DFT results

Si at a Co site of the [001] Σ5 (310) symmetric tilt grain boundary in C1 (CaF2-type) CoSi2, antisite atoms at a planar density of 1 per 0.89 nm²; r²SCAN (remark: not checked against measurements); lowest segregation energy, referenced to a substitutional site in bulk CoSi2 (negative values favour segregation): -1.24 eV
As-for-Si substitution at the Si-terminated CoSi2(111)/N-terminated TaN(0001) (WC-type) CSL interface, solute replacing Si, d = 2.0 Å from the interface plane, solute density 1/0.86 nm⁻², coincidence cell 7:12, twist 10.9°, ε(TaN) = -2.2%, -2.2%; r²SCAN (remark: not checked against measurements; an idealized interface, with no sites tried inside the TaN; a lower structure may exist; the clean interface may be only metastable); solute segregation energy, referenced to a substitutional site in bulk CoSi2 (negative values favour segregation): -0.34 eV
S substituting for Co at the coincidence interface of Si-terminated CoSi2(111) with Ti(0001), one solute per 0.86 nm² of interface, lattice-matched at 7:12 surface cells with a 10.9° twist, mismatch strain of -2.2% and -2.2% taken up by Ti; r²SCAN (remark: not checked against measurements; an idealized interface, with no sites tried inside the Ti; the partner has distorted; a lower, rearranged form isn't counted; the host has moments that may be an artifact; the interface was relaxed in a higher electronic state); lowest segregation energy, referenced to a substitutional site in bulk CoSi2 (negative values favour segregation): -0.04 eV
Al substituting for Si at the coincidence interface of Si-terminated CoSi2(111) with Ru(0001), substituting on the most compressed Si site, one solute atom per 0.86 nm², matched at 7:13 surface cells, rotated by 5.2°, Ru strained by 2% and 2%; r²SCAN (remark: not checked against measurements; an idealized interface, with no sites tried inside the Ru); solute segregation energy, referenced to a substitutional site in bulk CoSi2 (negative values favour segregation): 0.23 eV
substitution of Si by C at the coincidence interface formed by the Si-terminated (111) surface of CoSi2 and the (0001) surface of β-Si3N4, one solute atom per 0.49 nm², with Si3N4 strained -1.2% and -1.2% to fit a 4:1 surface-cell match at 0° rotation; r²SCAN (remark: not checked against measurements; an idealized interface, with no sites tried inside the Si3N4); lowest segregation energy, referenced to a substitutional site in bulk CoSi2 (negative values favour segregation): -0.88 eV
Si substituting for Co at the coincidence interface of Si-terminated CoSi2(111) with N-terminated wurtzite AlN(000-1), single antisite per 1.10 nm², domain-matched 9:13 in surface cells, rotated 13.9°, residual strain of 0.7% and 0.7% in the AlN; PBEsol (remark: not checked against measurements; an idealized interface, with no sites tried inside the AlN); lowest segregation energy, referenced to a substitutional site in bulk CoSi2 (negative values favour segregation): -0.67 eV
Al substituting for Co at the coincidence interface of Si-terminated CoSi2(111) with two sheets of graphene, substituting for Co 1.6 Å from the interface plane, one solute atom per 1.10 nm², matched at 3:7 surface cells, rotated by 10.9°, graphene strained by 0.1% and 0.1%; r²SCAN+rVV10 (remark: not checked against measurements; an idealized interface, with no sites tried inside the graphene); solute segregation energy, referenced to a substitutional site in bulk CoSi2 (negative values favour segregation): -1.65 eV